DFT results

rev-vdW-DF2 predicts that Hf4CN in I41md has an electronic DOS in a window of about ±0.4 eV centered on the Fermi energy of 0.450 states/eV per atom.
r2SCAN+SOC gives WPd4 in R-3m an electronic DOS in a window of about ±0.4 eV centered on the Fermi energy of 1.042 states/eV per atom.
rVV10 gives a Hf atom occupying a vanadium lattice site (Hf_V) in VCl2I in Amm2 (1 in 8) an electronic DOS in a window of about ±0.4 eV centered on the Fermi energy of 0.544 states/eV per atom, a spin polarisation in the vicinity of the Fermi level of 90.43 %, a cell spin magnetic moment of 15 μ_B and a largest single-site spin moment (m_max) of 2.037 μ_B.
r2SCAN+SOC predicts that Y2Pd2Al in P4/mbm has an electronic DOS in a window of about ±0.4 eV centered on the Fermi energy of 0.598 states/eV per atom.
hybrid DFT (HSE06) gives a neutral Y vacancy defect (Vac_Y) (site 1 of 2) in Y4SnC2Bi in P-6m2 (32-atom cell) an electronic DOS in a window of about ±0.4 eV centered on the Fermi energy of 0.334 states/eV per atom.
SCAN predicts that a neutral Nb-on-Ta antisite (site 2 of 2) in Ta2NbWSi8 in P2/m (24-atom cell) has an electronic DOS in a window of about ±0.4 eV centered on the Fermi energy of 0.257 states/eV per atom.
DFT-PBEsol predicts that a Sb atom occupying a Sn lattice site (Sb_Sn) (4-fold site) in intermetallic Sr2Zn4GaSn3 in P-4m2 (1 in 12) has an electronic DOS in a window of about ±0.4 eV centered on the Fermi energy of 0.243 states/eV per atom.
DFT-PBEsol predicts that a neutral interstitial H atom (H_i) in YCu6Ge2 (yttrium copper germanide) in P4/mmm (36-atom cell) has an electronic DOS in a window of about ±0.4 eV centered on the Fermi energy of 0.301 states/eV per atom.